[r²SCAN+U] CaV3O8 (space group P21/m): compression modulus = 82 GPa
[DFT (r2SCAN)] MgSi8C8 (space group R-3m): compression modulus = 205 GPa
[DFT (PBEsol)] Cu2In3Sn (space group Fmm2): compression modulus = 77 GPa
[r²SCAN+rVV10] Al4AgK3O8 (space group P21/c): compression modulus = 84 GPa